Calculated properties

Calculations on N on O's site next to interstitial Cu in monoclinic HfO2 (P21/c) (in its lowest form at each charge) with DFT (r2SCAN) (remark: not checked against measurements) yield a defect relaxation volume for q = 0 of 8.2 Å^3, a biaxial strain coefficient of the formation energy, (001) plane, tensile strain positive, charge state q = 0 of -134 meV/% and a strain derivative of the defect formation energy under uniaxial tension along [100], charge state 0 of -53 meV/%.